First-principles data

Q: What does r2SCAN meta-GGA give for an O atom (bonded to 2 In and 3 Zn; to 2 In and 2 Zn without the defect; 2.54 Å from the defect) at an O vacancy holding one H (charge -1; as H on metal; the missing O was bonded to 1 In, 1 Ga and 2 Zn; nearest metals Zn at 1.3 Å, Ga at 1.9 Å, Zn at 1.9 Å, In at 2.6 Å and Ga at 3.2 Å) in amorphous InGaZnO4 (cooled at 3 K/ps) (remark: not checked against measurements; a learned potential made the glass; it may ionize in a larger cell; metals trap two of the electrons, and in HSE06 such forms are almost never as stable as charge +1; without the cell's charged background, about 0.2 eV higher per unit of positive charge; with the core hole its sign may differ)?
A: The O 1s binding energy shift in the initial-state approximation, relative to the O mean in the pristine film is 0.05 eV and the initial-state oxygen 1s core-electron binding energy minus that of the same atom without the defect is 0.17 eV.

Task: estimate the r2SCAN meta-GGA result for an O atom (bonded to 3 In; 3.68 Å from the defect) at interstitial H (charge -1; as a hydroxyl; nearest metals Zn at 2.4 Å, In at 2.6 Å, Ga at 2.6 Å, In at 2.7 Å and In at 2.9 Å) in amorphous 3:1:1 indium-gallium-zinc oxide (remark: not checked against measurements; a learned potential made the glass; metals trap two of the electrons, and in HSE06 such forms are almost never as stable as charge +1; includes a lasting rearrangement of the glass; without the cell's charged background, about 0.2 eV higher per unit of positive charge; with the core hole its sign may differ).
Answer: O 1s binding energy shift in the initial-state approximation, relative to the O mean in the pristine film -0.57 eV and initial-state oxygen 1s core-electron binding energy minus that of the same atom without the defect -0.02 eV